First-principles data

Calculations on an isolated system of one neutral gallium atom and one neutral palladium atom (lowest electronic state found, relative to the separated-atom limit) with scalar-relativistic ωB97M-V (remark: not checked against measurements) yield an interaction energy ΔE_int at 1.3 Å of 37.46 eV, an interaction energy ΔE_int at 1.4 Å of 22.51 eV, an interaction energy ΔE_int at 1.5 Å of 13.07 eV, an interaction energy ΔE_int at 1.6 Å of 7.097 eV, an interaction energy ΔE_int at 1.8 Å of 0.957 eV and an interaction energy ΔE_int at 2 Å of -1.335 eV.
Calculations on an O atom (bonded to 2 In and 2 Ga; to 1 In, 2 Ga and 1 Zn without the defect; 3.96 Å from the defect) at interstitial H (charge -1; as H on metal; nearest metals Zn at 1.6 Å, In at 2.3 Å, In at 2.6 Å, Ga at 3.4 Å and In at 3.6 Å) in amorphous In-Ga-Zn oxide (In:Ga:Zn = 2:2:1) with HSE06 on r2SCAN geometries (remark: such values missed their lab check; a learned potential made the glass; usually not the lowest form at this charge) yield a ¹⁷O NMR quadrupolar coupling parameter C_Q of 3.11 MHz.
Calculations on H atom transfer from adsorbed CH₂CH to the Al-terminated θ-CuAl₂(001) surface, leaving C₂H₂* with r2SCAN+rVV10//rev-vdW-DF2 (remark: not checked against measurements) yield a reaction energy for separately adsorbed reactants and products of 0.89 eV.
Calculations on the intermediate in the aqueous cleavage of the Si-O bond of Si(OH)3-OB(OH)2 (a cluster model of borosilicate glass) by H3PO4 (3 further explicit waters, etchant at 1 mol/L, associative path; at this point: adduct) with ωB97M-V/SMD//B3LYP-D4 yield a WBI(Si–O_leaving) of 0.57, an IAO partial charge of the central Si of 1.89 e and a leaving O atom charge (IAO) of -0.88 e.